[r2SCAN] K2ZnZrS4 (Cm): volume = 23.5 Å³/atom
[r2SCAN] Cs8Sn7TeI8O48 (P3): shear modulus = 21 GPa, Young's modulus = 56 GPa
[r2SCAN] GaSiAsO6 (P312), neutral O vacancy, O-rich growth conditions: defect formation energy = 4.35 eV
[r2SCAN+U ΔSCF, scaled to measurement] CsNa2Ba2H5Cl2 (I4/mmm): estimated energy of Ce³⁺'s lowest 4f-5d absorption = 3.44 eV
[r2SCAN] Ag2GaBO4 (I-4), (110) surface: surface energy = 0.96 J/m2
[r2SCAN] CsTh6Al7Ge2Si9 (Amm2): density = 6.41 g/cm³, energy above competing phases = 9 meV/atom, cohesive energy = 4.92 eV/atom, states at Fermi level = 0.49 per eV per atom
[r2SCAN] Cs2Mg2PtTiSb2O12 (P2): bulk modulus = 73 GPa
[r2SCAN] NiB (P42/nmc): density = 7.30 g/cm³, energy above competing phases = 10 meV/atom, cohesive energy = 5.66 eV/atom, states at Fermi level = 0.33 per eV per atom; vs expt.: NiB (CrB type, Cmcm): density = 7.13 g/cm³
[r2SCAN] Ti2Ta18Hg3Cd (P4mm): density = 15.29 g/cm³, energy above competing phases = 57 meV/atom, cohesive energy = 6.43 eV/atom, states at Fermi level = 0.85 per eV per atom
[r2SCAN] Li2Fe3Ir8Al3 (Pm-3m): net moment = 0.77 μB/atom
[r2SCAN] BiNb3O9 (P21), treated as non-magnetic: volume = 13.1 Å³/atom
[r2SCAN+D4] AuGe16F31 (P1): energy of formation = -2.10 eV/atom
[r2SCAN] Sc2AuB3 (P-3m1): calculated band gap = 0.00 eV
[r2SCAN] LiHfRh4Ga2 (P4/mmm), neutral Ga vacancy: change of the net moment by a vacancy = 0.00 μB
[r2SCAN] Re2GaAlSi2 (P4mm): volume = 13.5 Å³/atom
[r2SCAN+rVV10] ordered Cd1.5Zn3.5Cl8 (P-1): bulk modulus = 19 GPa
[DD-r2SCANH with spin-orbit coupling] KSb(PO4)2 (R-3): calculated band gap = 7.66 eV
[r2SCAN+rVV10] LiNiCuZnSb2 (I212121): shear modulus = 27 GPa, Young's modulus = 72 GPa
[RPBE] La2Rh2In (P4/mbm): adsorption energy of N2 by RPBE = -0.14 eV
[the study of a defect (r2SCAN, against HSE06's band edges)] wurtzite BP, B-site Be: defect's formation energy in mid-gap, under the growth that favours it = 0.56 eV
[HSE06] YSc3O6 (Ia-3): volume = 12.6 Å³/atom
[r2SCAN] Mg2AlGe2P5 (C2221): volume = 21.7 Å³/atom
[r2SCAN] MgCr2Pt9 (P4/mmm): net moment = 0.00 μB/atom
[r2SCAN] Tc3Ni (P63/mmc): net moment = 0.00 μB/atom